First-principles data

formula & space group & method & remark & formation energy from the elements [eV per atom] \\
\hline
InGa2AlP4 & Cm & LDA & doubtful: it includes the strain energy of another functional's geometry & -0.38 \\
CoFe & Imma & PBE & - & 0.05 \\